Computed values

Formula; Symmetry; Functional; Result; observed
tetragonal Ta2W4Mo3; No. 129; DFT-r2SCAN; "calculated density 15.81 g/cm3; decomposition energy (negative if stable) -2 meV atom⁻¹; E_coh 7.30 eV/atom; total density of states (TDOS) at EF 0.30 per eV per atom"; -
SrTeI6; R-3; DFT-r2SCAN; "calculated density 4.58 g/cm3; decomposition energy (negative if stable) 68 meV atom⁻¹; E_coh 2.21 eV/atom"; -
hexagonal Ta2CuAl3; No. 194; DFT-r2SCAN; "calculated density 9.43 g/cm3; decomposition energy (negative if stable) -81 meV atom⁻¹; E_coh 5.52 eV/atom; total density of states (TDOS) at EF 0.17 per eV per atom"; -
orthorhombic GeF2; No. 62; r2SCAN+D4; "calculated density 3.88 g/cm3; decomposition energy (negative if stable) 16 meV atom⁻¹"; GeF2 (orthorhombic, P212121): density 3.64 g/cm³ (298 K)
trigonal ScW2Mo; No. 156; DFT-r2SCAN; "calculated density 11.84 g/cm3; decomposition energy (negative if stable) 139 meV atom⁻¹; E_coh 6.26 eV/atom; total density of states (TDOS) at EF 0.64 per eV per atom"; -
La2IrO6; P21/c; DFT-r2SCAN; "calculated density 7.12 g/cm3; decomposition energy (negative if stable) -31 meV atom⁻¹; E_coh 6.03 eV/atom"; -
triclinic GeNb7S16; No. 2; r2SCAN+rVV10; "calculated density 4.28 g/cm3; decomposition energy (negative if stable) 68 meV atom⁻¹; E_coh 5.25 eV/atom"; -
rhombohedral LuAg4Sc3S8; No. 160; DFT-r2SCAN; "calculated density 4.86 g/cm3; decomposition energy (negative if stable) 8 meV atom⁻¹; E_coh 4.65 eV/atom"; -